Relaxed structures from a DFT study of these cases:
- an N vacancy with added 2 H near the interface of Al2O3 on GaN(0001)
- an N vacancy near the interface of Al2O3 on GaN(0001)

They can include metastable forms and reference structures, such as a clean host or a free molecule. Learned potentials proposed many of the starting structures, and made any amorphous part.

A periodic cell (Al52Ga75H6N74O79, charge +3), relaxed in r2SCAN:
286
Lattice="11.4785 0 0 -0.4415 11.47 0 -0.3313 -0.3754 23.6772" pbc="T T T"
N 2.533 4 0.04
N 0.785 10.116 0.023
N 8.724 2.469 0.108
N 10.937 4.785 0.075
N 6.529 0.206 0.213
N 0.308 1.707 0.178
N 4.709 6.269 0.186
N 1.639 7.067 0.231
N 6.956 8.575 0.163
N 3.889 9.372 0.17
H 7.845 5.533 0.262
N 10.036 7.869 0.296
N 9.149 10.885 0.266
Ga 5.086 1.454 0.681
Ga 2.135 2.2 0.693
Ga 2.527 10.642 0.74
Ga 10.472 3.013 0.794
Ga 7.215 3.352 0.84
Ga 4.28 4.462 0.781
Ga 1.267 5.221 0.775
Ga 3.395 7.611 0.82
Ga 0.363 8.428 0.839
Ga 5.621 9.901 0.828
Ga 10.958 11.356 0.797
Ga 8.308 0.686 0.859
Ga 8.678 9.111 0.924
Ga 10.016 6.141 0.988
Ga 6.207 7.071 0.971
N 5.171 1.451 2.659
N 2.097 2.209 2.659
N 10.487 2.982 2.725
N 7.378 3.73 2.692
N 4.286 4.497 2.724
N 1.206 5.269 2.717
N 3.418 7.57 2.748
N 2.528 10.628 2.698
N 10.939 11.382 2.732
N 8.274 0.702 2.773
N 9.617 6.03 2.796
N 6.503 6.807 2.785
N 0.335 8.34 2.762
N 8.71 9.104 2.826
N 5.636 9.865 2.754
Ga 6.491 0.198 3.392
Ga 3.41 0.94 3.357
Ga 0.349 1.696 3.374
Ga 8.737 2.472 3.42
Ga 5.588 3.214 3.387
Ga 2.522 3.973 3.379
Ga 10.958 4.725 3.448
Ga 7.829 5.506 3.383
Ga 4.699 6.265 3.422
Ga 1.651 7.049 3.41
Ga 3.85 9.369 3.392
Ga 0.787 10.127 3.418
Ga 9.176 10.904 3.429
Ga 10.054 7.855 3.46
Ga 6.952 8.624 3.471
N 6.506 0.185 5.322
N 3.411 0.939 5.3
N 0.333 1.695 5.316
N 8.727 2.473 5.342
N 5.629 3.227 5.31
N 2.524 3.987 5.32
N 7.836 5.519 5.304
N 4.742 6.292 5.335
N 1.649 7.044 5.34
N 3.855 9.36 5.325
N 0.77 10.107 5.345
N 10.932 4.75 5.362
N 10.049 7.816 5.37
N 6.953 8.597 5.376
N 9.17 10.887 5.355
Ga 11.38 -0.083 6.013
Ga 8.272 0.68 5.996
Ga 5.17 1.444 5.974
Ga 2.09 2.2 5.99
Ga 10.501 2.958 6.01
Ga 7.393 3.74 5.982
Ga 4.295 4.498 5.959
Ga 1.218 5.266 6.018
Ga 9.598 6.026 5.997
Ga 6.517 6.799 5.98
Ga 3.412 7.577 5.979
Ga 0.34 8.327 6.018
Ga 8.734 9.105 6.02
Ga 5.614 9.88 5.995
Ga 2.53 10.632 5.991
N 8.278 0.668 7.931
N 5.164 1.448 7.903
N 2.084 2.196 7.935
N 10.506 2.951 7.947
N 7.401 3.74 7.913
N 4.305 4.51 7.881
N 9.593 6.019 7.926
N 6.532 6.814 7.904
N 3.415 7.575 7.908
N 8.752 9.094 7.946
N 5.62 9.886 7.924
N 2.519 10.624 7.924
N -0.089 -0.1 7.951
N 1.207 5.261 7.966
N 0.337 8.311 7.951
Ga 5.621 3.228 8.526
Ga 2.561 3.975 8.55
Ga 4.757 6.302 8.504
Ga 6.965 8.618 8.543
Ga 6.498 0.207 8.588
Ga 3.411 0.924 8.589
Ga 0.334 1.662 8.635
Ga 8.727 2.45 8.561
Ga 10.894 4.747 8.594
Ga 7.83 5.528 8.58
Ga 1.669 7.056 8.595
Ga 10.055 7.788 8.604
Ga 3.85 9.364 8.559
Ga 0.777 10.084 8.63
Ga 9.184 10.883 8.608
N 5.618 3.242 10.447
N 4.773 6.322 10.417
N 6.471 0.26 10.53
N 3.387 0.912 10.533
N 8.735 2.451 10.486
N 2.597 3.97 10.495
N 7.803 5.531 10.53
N 10.058 7.753 10.544
N 6.977 8.666 10.466
N 3.845 9.374 10.486
N 9.205 10.89 10.545
N 0.327 1.626 10.61
N 10.872 4.742 10.557
N 1.695 7.027 10.565
N 0.786 10.017 10.584
Ga 1.223 5.21 10.998
Ga 10.473 2.925 11.144
Ga 7.386 3.714 11.05
Ga 4.369 4.558 11.066
Ga 6.501 6.866 11.087
Ga 3.485 7.59 11.096
Ga 8.765 9.111 11.106
Ga 5.621 9.926 11.076
Ga 8.27 0.674 11.2
Ga 5.111 1.518 11.187
Ga 2.104 2.201 11.159
Ga 2.524 10.6 11.213
Ga 9.531 6.019 11.272
Ga 0.331 8.232 11.253
Ga -0.519 11.269 11.319
H 8.314 0.631 12.734
O 1.142 5.005 12.825
O 7.316 3.324 12.862
O 4.824 4.794 12.895
O 6.581 7.381 12.851
O 3.9 7.521 12.893
O 9.076 8.97 12.933
O 5.33 10.016 12.886
O 4.674 1.974 12.976
O 1.823 2.399 12.986
O 10.422 2.99 13.079
O 9.04 6.136 13.125
O 0.229 7.837 13.145
O -0.249 10.71 13.118
O 2.55 10.805 13.087
Al 5.62 3.315 13.727
Al 8.145 7.673 13.66
Al 0.566 3.552 13.762
Al 5.303 8.409 13.804
Al 8.751 2.881 13.866
Al 4.076 6.071 13.895
Al 0.884 6.375 13.902
Al 4.148 10.908 13.957
Al 10.58 9.191 14.072
Al 1.148 11.082 14.324
Al 2.964 2.324 14.354
O 2.471 6.182 14.732
O 8.7 1.33 14.775
O -0.24 5.252 14.818
O 4.129 3.592 14.937
Al 9.393 5.735 14.874
O 6.972 8.627 14.857
O 5.581 0.471 14.994
O 4.266 9.432 14.98
O 8.977 4.038 15.135
O 5.081 6.855 15.096
O 9.65 7.627 15.091
O 0.491 0.734 15.247
O 3.125 0.698 15.173
O 6.67 2.959 15.196
O 0.726 9.543 15.225
O 9.469 10.257 15.241
O 1.445 3.108 15.297
Al 10.207 0.513 15.383
Al 7.059 1.174 15.579
O 7.573 5.97 15.691
Al 7.97 9.658 15.924
Al 6.514 7.334 16.125
Al 7.464 4.228 16.206
Al 4.535 0.848 16.474
Al 2.519 6.538 16.452
Al 0.701 2.037 16.605
Al 4.263 3.951 16.64
Al -0.033 5.171 16.596
O 7.254 11.092 16.563
Al 4.125 9.195 16.666
O 10.386 1.564 16.808
O 0.8 6.703 16.782
O 9.826 5.842 16.946
O 2.693 8.222 16.888
Al 0.976 8.904 16.852
Al 9.602 7.628 16.97
O 7.978 8.308 17.096
O 6.162 1.459 17.205
O 5.859 4.521 17.22
O 3.809 2.364 17.258
O 3.176 5.199 17.41
O 5.371 8.087 17.374
O 10.753 8.882 17.437
O 0.188 3.694 17.51
O 4.013 10.776 17.483
O 8.505 3.826 17.714
Al 9.483 2.426 18.002
Al 7.116 0.342 18.067
O 1.536 1.453 18.169
O 1.541 9.808 18.459
Al 9.108 5.366 18.573
O 8.479 1.151 18.749
Al 3.221 2.284 18.908
Al 5.814 4.63 18.971
O 9.662 7.167 19.024
Al 5.079 7.682 19.061
Al 10.295 9.351 19.079
Al 1.546 -0.047 19.171
Al 0.313 3.464 19.349
O 5.923 10.761 19.271
O -0.627 11.064 19.266
O 2.154 3.672 19.448
Al 2.912 5.328 19.36
O 4.648 6.005 19.395
O 8.71 10.119 19.437
Al 4.104 10.65 19.366
O 10.516 2.236 19.467
O 7.455 5.254 19.462
O 1.626 6.626 19.452
O 3.757 8.803 19.489
O 3.397 0.594 19.609
O 10.645 4.922 19.551
Al 1.929 8.439 19.64
Al 9.862 0.519 19.68
O 4.828 3.308 19.654
Al -0.236 6.678 19.831
Al 7.128 9.647 19.862
O 6.516 8.043 19.972
O 0.08 8.514 20.086
O 1.573 -0.296 21.122
Al 7.578 5.163 21.192
O 6.702 2.057 21.339
O 0.509 3.592 21.324
O 3.077 5.145 21.313
O 3.983 10.628 21.342
O 9.313 0.653 21.423
Al 5.229 2.947 21.473
O 2.017 8.623 21.473
Al 3.16 0.456 21.644
O 3.441 2.286 21.559
O 8.843 3.938 21.612
O 10.777 6.342 21.584
O 5.902 4.794 21.662
Al 0.464 9.583 21.745
O 7.242 9.712 21.651
Al 2.237 3.633 21.792
Al 10.579 4.54 21.808
O 7.976 6.791 21.828
O 4.83 7.629 21.777
O 10.009 9.239 21.779
Al 8.306 2.131 21.886
Al 6.61 8.042 21.888
Al 4.503 5.89 21.989
Al 3.648 8.998 21.973
Al 9.602 7.517 22.14
Al 8.758 10.473 22.114
H -0.045 1.318 22.834
H 6.22 -0.201 22.867
H 1.312 6.734 22.888
N 3.059 0.516 23.634
H 8.008 4.694 23.589
N 5.227 2.866 23.663

A periodic cell (Al52Ga75H6N74O79, charge +2, net moment 1 μB), relaxed in r2SCAN:
286
Lattice="11.4785 0 0 -0.4415 11.47 0 -0.3313 -0.3754 23.6772" pbc="T T T"
N 0.791 10.111 0.026
N 8.72 2.499 0.109
N 2.531 3.998 0.056
N 10.993 4.777 0.097
N 6.537 0.186 0.218
N 0.314 1.7 0.182
N 4.673 6.273 0.173
N 1.652 7.074 0.241
N 6.959 8.532 0.167
N 3.899 9.375 0.178
H 8.358 5.558 0.308
N 10.059 7.868 0.298
N 9.146 10.89 0.275
H 7.263 5.448 0.391
Ga 5.115 1.456 0.678
Ga 2.142 2.196 0.698
Ga 2.537 10.641 0.741
Ga 10.479 3.021 0.786
Ga 7.238 3.505 0.794
Ga 4.284 4.465 0.769
Ga 1.269 5.238 0.796
Ga 3.417 7.61 0.825
Ga 0.36 8.409 0.844
Ga 5.649 9.858 0.83
Ga 10.961 11.349 0.798
Ga 8.303 0.716 0.854
Ga 9.853 6.079 0.912
Ga 6.309 6.906 0.913
Ga 8.681 9.094 0.913
N 5.183 1.454 2.658
N 2.108 2.21 2.664
N 10.5 2.986 2.723
N 7.393 3.739 2.691
N 4.302 4.5 2.718
N 1.229 5.273 2.733
N 2.54 10.632 2.7
N 10.95 11.384 2.734
N 8.285 0.707 2.771
N 9.639 6.036 2.796
N 6.512 6.809 2.786
N 3.429 7.575 2.755
N 0.353 8.346 2.769
N 8.72 9.103 2.82
N 5.647 9.867 2.757
Ga 6.504 0.198 3.381
Ga 3.425 0.943 3.351
Ga 0.356 1.701 3.368
Ga 8.743 2.483 3.402
Ga 5.612 3.221 3.37
Ga 2.54 3.977 3.375
Ga 10.966 4.741 3.43
Ga 7.848 5.518 3.38
Ga 4.724 6.275 3.407
Ga 1.665 7.054 3.41
Ga 10.068 7.844 3.437
Ga 3.863 9.371 3.385
Ga 0.798 10.13 3.414
Ga 9.182 10.901 3.415
Ga 6.957 8.609 3.45
N 6.517 0.188 5.317
N 3.424 0.942 5.299
N 0.346 1.698 5.314
N 8.74 2.476 5.334
N 5.642 3.23 5.303
N 2.538 3.988 5.32
N 7.85 5.523 5.309
N 4.752 6.294 5.331
N 1.661 7.047 5.344
N 3.866 9.363 5.324
N 0.783 10.112 5.346
N 9.182 10.89 5.349
N 10.946 4.752 5.357
N 10.062 7.819 5.361
N 6.965 8.598 5.367
Ga 4.309 4.501 5.949
Ga 11.391 -0.079 6.004
Ga 8.286 0.685 5.98
Ga 5.183 1.448 5.963
Ga 2.102 2.203 5.983
Ga 10.512 2.963 5.999
Ga 7.407 3.744 5.97
Ga 1.23 5.267 6.009
Ga 9.613 6.03 5.985
Ga 6.529 6.802 5.969
Ga 3.426 7.578 5.971
Ga 0.349 8.33 6.008
Ga 8.745 9.105 6.002
Ga 5.628 9.88 5.981
Ga 2.543 10.636 5.985
N -0.076 -0.095 7.948
N 8.292 0.671 7.92
N 5.176 1.451 7.897
N 2.096 2.2 7.933
N 10.52 2.953 7.944
N 7.414 3.742 7.905
N 4.315 4.512 7.877
N 9.607 6.023 7.921
N 6.542 6.816 7.899
N 3.426 7.577 7.906
N 0.349 8.315 7.947
N 8.765 9.096 7.936
N 5.631 9.886 7.915
N 2.532 10.629 7.923
N 1.22 5.262 7.964
Ga 8.738 2.453 8.549
Ga 5.634 3.233 8.514
Ga 2.572 3.976 8.547
Ga 4.768 6.303 8.496
Ga 6.977 8.619 8.528
Ga 6.512 0.207 8.57
Ga 3.423 0.93 8.586
Ga 0.349 1.667 8.632
Ga 10.906 4.75 8.586
Ga 7.843 5.53 8.567
Ga 1.679 7.059 8.586
Ga 10.067 7.791 8.595
Ga 3.862 9.367 8.551
Ga 0.79 10.087 8.621
Ga 9.195 10.885 8.593
N 5.631 3.249 10.434
N 4.782 6.321 10.412
N 6.489 0.253 10.513
N 3.399 0.92 10.532
N 8.744 2.453 10.477
N 2.605 3.971 10.498
N 7.816 5.533 10.52
N 10.072 7.755 10.54
N 6.99 8.665 10.453
N 3.856 9.376 10.483
N 9.217 10.891 10.533
N 0.345 1.632 10.616
N 10.881 4.744 10.553
N 1.702 7.03 10.56
N 0.801 10.021 10.579
Ga 7.395 3.718 11.043
Ga 1.232 5.214 10.995
Ga 10.481 2.926 11.134
Ga 4.379 4.557 11.064
Ga 6.511 6.867 11.072
Ga 3.493 7.589 11.089
Ga 8.775 9.112 11.093
Ga 5.636 9.923 11.063
Ga 8.282 0.674 11.184
Ga 5.138 1.518 11.171
Ga 2.122 2.207 11.184
Ga 0.343 8.238 11.249
Ga 2.538 10.609 11.206
Ga 9.54 6.021 11.265
Ga -0.509 11.272 11.303
H 8.325 0.636 12.718
O 1.141 5.019 12.824
O 6.585 7.379 12.836
O 4.751 1.937 12.949
O 7.32 3.345 12.859
O 4.8 4.784 12.901
O 3.89 7.509 12.889
O 9.079 8.968 12.921
O 5.345 9.997 12.877
O 1.825 2.427 13.019
O 10.412 2.992 13.068
O 9.041 6.136 13.118
O -0.244 10.71 13.1
O 2.562 10.828 13.086
O 0.237 7.852 13.152
Al 8.146 7.672 13.649
Al 5.611 3.301 13.717
Al 0.531 3.58 13.768
Al 5.302 8.386 13.799
Al 8.743 2.877 13.856
Al 4.049 6.064 13.905
Al 0.87 6.379 13.91
Al 4.17 10.891 13.932
Al 10.579 9.195 14.06
Al 1.145 11.122 14.301
Al 2.875 2.367 14.457
O 8.677 1.325 14.763
O -0.263 5.232 14.796
O 2.449 6.195 14.753
O 6.975 8.618 14.849
O 4.109 3.59 14.947
Al 9.37 5.73 14.876
O 5.551 0.458 15.003
O 4.256 9.417 14.968
O 8.981 4.018 15.136
O 5.087 6.852 15.072
O 9.67 7.624 15.083
O 3.066 0.731 15.208
O 0.448 0.769 15.193
O 6.653 2.953 15.195
O 0.733 9.607 15.228
O 9.461 10.24 15.225
O 1.384 3.139 15.337
Al 10.173 0.496 15.368
Al 7.037 1.164 15.579
O 7.557 5.949 15.651
Al 7.97 9.641 15.929
Al 6.516 7.318 16.113
Al 7.467 4.211 16.211
Al 4.512 0.835 16.479
Al 2.45 6.505 16.491
Al 0.651 1.986 16.619
Al -0.094 5.066 16.583
O 7.255 11.083 16.558
Al 4.29 3.953 16.654
Al 4.095 9.163 16.654
O 10.355 1.448 16.844
O 9.783 5.822 16.912
O 0.772 6.521 16.884
O 2.62 8.218 16.871
Al 0.997 9.08 16.879
Al 9.642 7.617 16.97
O 7.994 8.276 17.078
O 6.15 1.438 17.204
O 5.884 4.516 17.239
O 3.812 2.365 17.258
O 3.216 5.202 17.413
O 5.354 8.065 17.357
O 10.785 8.895 17.431
O 0.043 3.58 17.505
O 3.988 10.753 17.466
O 8.508 3.806 17.713
Al 9.528 2.43 18.009
Al 7.13 0.344 18.069
O 1.528 1.422 18.149
O 1.56 9.851 18.48
Al 9.105 5.36 18.563
O 8.478 1.166 18.757
Al 3.231 2.294 18.914
Al 5.83 4.631 18.999
O 9.689 7.19 18.981
Al 5.082 7.678 19.058
Al 10.279 9.319 19.091
Al 1.532 -0.028 19.208
O 5.912 10.763 19.259
O -0.635 11.037 19.296
Al 0.298 3.464 19.366
O 2.131 3.675 19.382
Al 2.925 5.316 19.362
O 4.66 6.004 19.401
O 8.691 10.111 19.402
Al 4.092 10.647 19.354
O 10.527 2.212 19.5
O 10.668 4.94 19.477
O 7.478 5.248 19.479
O 1.662 6.629 19.472
O 3.755 8.8 19.457
O 3.399 0.603 19.607
Al 1.938 8.438 19.646
Al 9.85 0.504 19.684
O 4.815 3.311 19.652
Al -0.211 6.665 19.803
Al 7.116 9.655 19.871
O 6.517 8.047 19.963
O 0.097 8.505 20.075
O 1.575 -0.282 21.134
Al 7.604 5.152 21.223
O 6.713 2.084 21.324
O 0.52 3.616 21.31
O 3.085 5.12 21.299
O 3.981 10.624 21.331
O 9.299 0.641 21.426
Al 5.23 2.955 21.491
O 2.026 8.641 21.473
O 3.427 2.29 21.55
O 8.88 3.93 21.597
O 5.903 4.801 21.639
O 10.772 6.326 21.556
Al 3.168 0.46 21.655
O 7.242 9.71 21.654
Al 2.235 3.635 21.83
O 7.99 6.799 21.81
O 4.828 7.632 21.763
O 10.011 9.24 21.759
Al 0.468 9.588 21.753
Al 8.315 2.142 21.889
Al 10.595 4.536 21.876
Al 6.617 8.032 21.898
Al 4.497 5.891 21.987
Al 3.655 9.002 21.991
Al 9.617 7.511 22.149
Al 8.757 10.469 22.13
H -0.036 1.306 22.838
H 6.23 -0.221 22.873
H 1.326 6.734 22.898
N 3.073 0.517 23.638
N 5.226 2.86 23.647

A periodic cell (Al52Ga75H6N74O79, net moment 1 μB), relaxed in r2SCAN:
286
Lattice="11.4785 0 0 -0.4415 11.47 0 -0.3313 -0.3754 23.6772" pbc="T T T"
N 0.794 10.118 0.03
N 8.74 2.443 0.1
N 2.514 4.013 0.076
N 10.948 4.801 0.138
N 6.532 0.179 0.228
N 0.32 1.706 0.196
N 4.685 6.282 0.17
N 6.944 8.542 0.184
N 3.897 9.379 0.195
N 1.657 7.082 0.265
N 10.081 7.891 0.311
N 9.148 10.883 0.287
Ga 7.286 3.717 0.579
Ga 5.136 1.479 0.663
Ga 2.146 2.206 0.702
H 8.083 6.083 0.715
Ga 2.539 10.647 0.745
Ga 8.298 0.73 0.849
Ga 10.456 3.025 0.783
Ga 4.3 4.481 0.752
Ga 1.233 5.254 0.812
Ga 3.449 7.596 0.83
Ga 5.662 9.837 0.835
Ga 10.957 11.353 0.798
Ga 9.697 6.095 0.914
Ga 6.478 6.757 0.888
Ga 0.357 8.41 0.85
Ga 8.672 9.083 0.909
N 7.413 3.786 2.603
N 5.189 1.475 2.654
N 2.111 2.222 2.673
N 10.507 2.999 2.73
N 4.307 4.516 2.715
N 2.544 10.649 2.711
N 10.953 11.396 2.741
N 8.287 0.719 2.776
N 1.237 5.283 2.753
N 9.668 6.056 2.85
N 6.499 6.844 2.836
N 3.428 7.588 2.768
N 0.361 8.365 2.785
N 8.721 9.113 2.831
N 5.645 9.887 2.771
Ga 3.438 0.963 3.343
Ga 5.656 3.255 3.309
Ga 6.506 0.216 3.368
Ga 0.354 1.716 3.362
Ga 8.724 2.521 3.352
Ga 2.555 3.992 3.367
Ga 10.967 4.761 3.429
Ga 7.851 5.546 3.356
Ga 4.74 6.296 3.396
Ga 1.669 7.067 3.409
Ga 10.074 7.852 3.44
Ga 6.951 8.617 3.448
Ga 3.868 9.381 3.381
Ga 0.802 10.144 3.414
Ga 9.178 10.911 3.406
N 6.519 0.203 5.318
N 3.429 0.956 5.303
N 0.349 1.708 5.32
N 8.739 2.493 5.315
N 5.655 3.247 5.277
N 2.544 3.998 5.325
N 7.854 5.535 5.316
N 4.749 6.306 5.341
N 3.868 9.374 5.333
N 10.954 4.759 5.372
N 1.662 7.059 5.356
N 10.067 7.839 5.379
N 6.97 8.619 5.383
N 0.788 10.127 5.356
N 9.186 10.904 5.353
Ga 5.192 1.472 5.944
Ga 4.32 4.509 5.932
Ga 11.392 -0.066 5.999
Ga 8.288 0.705 5.962
Ga 2.105 2.216 5.976
Ga 10.509 2.973 5.986
Ga 7.411 3.759 5.954
Ga 1.235 5.275 6.005
Ga 9.615 6.041 5.973
Ga 6.532 6.814 5.953
Ga 3.429 7.587 5.968
Ga 0.352 8.342 6.007
Ga 8.747 9.12 6
Ga 5.632 9.896 5.975
Ga 2.549 10.65 5.98
N 8.294 0.683 7.916
N 5.178 1.464 7.892
N 2.097 2.209 7.936
N 10.519 2.959 7.945
N 7.416 3.75 7.904
N 4.318 4.517 7.875
N 9.61 6.032 7.924
N 6.543 6.826 7.9
N 3.427 7.586 7.913
N 8.767 9.106 7.945
N 5.631 9.898 7.918
N 2.534 10.64 7.927
N -0.074 -0.086 7.953
N 1.223 5.27 7.972
N 0.352 8.324 7.956
Ga 8.738 2.463 8.545
Ga 5.638 3.243 8.51
Ga 2.576 3.985 8.545
Ga 4.771 6.309 8.49
Ga 6.977 8.628 8.522
Ga 3.864 9.376 8.547
Ga 6.513 0.218 8.56
Ga 3.427 0.942 8.581
Ga 0.35 1.677 8.63
Ga 10.906 4.757 8.58
Ga 7.844 5.539 8.56
Ga 1.68 7.066 8.587
Ga 10.068 7.799 8.592
Ga 0.792 10.096 8.618
Ga 9.194 10.895 8.588
N 5.632 3.256 10.436
N 4.782 6.325 10.413
N 6.489 0.259 10.509
N 3.401 0.927 10.534
N 8.742 2.46 10.481
N 2.605 3.978 10.504
N 7.815 5.538 10.522
N 10.071 7.759 10.544
N 6.988 8.673 10.455
N 3.856 9.381 10.484
N 9.216 10.895 10.535
N 0.346 1.637 10.623
N 10.878 4.748 10.555
N 1.7 7.033 10.569
N 0.801 10.024 10.58
Ga 1.228 5.217 11.001
Ga 10.479 2.931 11.14
Ga 7.394 3.724 11.051
Ga 4.38 4.562 11.068
Ga 6.511 6.874 11.07
Ga 3.493 7.593 11.088
Ga 8.773 9.115 11.094
Ga 5.633 9.931 11.067
Ga 8.28 0.679 11.182
Ga 5.143 1.523 11.172
Ga 2.124 2.213 11.19
Ga 2.539 10.614 11.203
Ga 9.538 6.024 11.271
Ga 0.341 8.241 11.255
Ga -0.509 11.274 11.302
H 8.315 0.633 12.716
O 1.112 5.016 12.83
O 6.582 7.384 12.837
O 7.316 3.352 12.871
O 4.787 4.779 12.911
O 3.889 7.515 12.888
O 9.074 8.96 12.923
O 5.335 10.008 12.882
O 4.769 1.93 12.952
O 1.838 2.435 13.026
O 10.405 2.988 13.078
O 9.035 6.128 13.129
O -0.249 10.697 13.096
O 2.555 10.82 13.083
O 0.225 7.842 13.159
Al 5.608 3.299 13.74
Al 8.142 7.667 13.659
Al 0.526 3.573 13.783
Al 5.298 8.394 13.806
Al 8.734 2.882 13.873
Al 4.043 6.07 13.907
Al 0.847 6.367 13.929
Al 4.157 10.906 13.946
Al 10.572 9.187 14.067
Al 1.139 11.112 14.301
Al 2.871 2.368 14.486
O 2.439 6.19 14.743
O 8.667 1.319 14.758
O -0.277 5.217 14.818
Al 9.35 5.725 14.9
O 6.968 8.618 14.852
O 5.554 0.462 15.014
O 4.124 3.581 14.972
O 4.253 9.424 14.974
O 5.081 6.859 15.068
O 9.651 7.617 15.092
O 3.074 0.712 15.194
O 0.439 0.764 15.175
O 6.653 2.956 15.22
O 8.971 4.012 15.159
O 0.718 9.599 15.228
O 9.451 10.234 15.219
O 1.387 3.121 15.34
Al 10.164 0.488 15.363
Al 7.038 1.162 15.601
O 7.532 5.936 15.655
Al 7.965 9.633 15.939
Al 6.505 7.314 16.124
Al 7.459 4.207 16.264
Al 4.517 0.827 16.499
Al 2.438 6.492 16.486
Al 0.644 1.97 16.623
Al -0.132 5.07 16.621
O 7.259 11.079 16.564
Al 4.32 3.945 16.695
Al 4.085 9.157 16.663
O 10.345 1.43 16.834
O 2.612 8.207 16.846
O 9.746 5.82 16.934
O 0.752 6.53 16.857
Al 0.981 9.055 16.882
Al 9.622 7.606 17.002
O 7.975 8.264 17.078
O 6.157 1.424 17.221
O 3.809 2.348 17.257
O 5.902 4.505 17.325
O 3.205 5.19 17.388
O 5.345 8.061 17.356
O 10.767 8.889 17.431
O 0.019 3.553 17.486
O 3.991 10.747 17.468
O 8.517 3.798 17.736
Al 9.555 2.43 18.015
Al 7.146 0.335 18.089
O 1.526 1.381 18.113
O 1.555 9.832 18.466
Al 9.081 5.345 18.634
O 8.494 1.167 18.757
Al 3.254 2.294 18.935
O 9.681 7.208 18.994
Al 5.837 4.626 19.133
Al 5.075 7.669 19.067
Al 10.264 9.289 19.11
Al 1.529 -0.045 19.197
O 2.117 3.67 19.331
O 5.916 10.753 19.27
O -0.636 11.006 19.293
Al 0.299 3.47 19.374
O 10.716 4.965 19.4
Al 2.91 5.309 19.359
O 4.623 6.004 19.37
O 1.661 6.635 19.445
O 3.75 8.803 19.435
O 8.674 10.097 19.36
Al 4.094 10.642 19.368
O 10.571 2.18 19.483
O 3.39 0.586 19.595
O 4.776 3.26 19.638
O 7.511 5.184 19.599
Al 9.86 0.484 19.679
Al 1.941 8.435 19.652
Al -0.209 6.662 19.812
Al 7.117 9.627 19.88
O 6.519 8.022 19.954
O 0.106 8.493 20.076
O 1.567 -0.298 21.125
O 6.745 2.158 21.311
O 0.528 3.63 21.304
O 3.038 5.129 21.286
O 3.97 10.621 21.332
O 9.305 0.597 21.407
Al 7.597 4.997 21.412
O 3.374 2.28 21.528
Al 5.207 2.944 21.517
O 9.027 3.81 21.463
O 5.776 4.791 21.471
O 10.763 6.3 21.548
O 2.032 8.638 21.474
Al 3.145 0.453 21.669
O 4.816 7.636 21.745
O 10.004 9.214 21.741
O 7.253 9.678 21.651
O 7.979 6.751 21.836
Al 0.462 9.575 21.763
Al 8.358 2.123 21.888
Al 2.223 3.643 21.864
Al 10.609 4.514 21.935
Al 6.622 7.993 21.93
Al 4.457 5.896 21.995
Al 3.657 9.002 22.018
Al 8.758 10.443 22.148
Al 9.599 7.474 22.172
H 6.232 -0.237 22.884
H -0.033 1.31 22.852
H 1.331 6.735 22.922
H 7.473 4.379 23.097
N 3.072 0.519 23.643
N 5.195 2.847 23.604
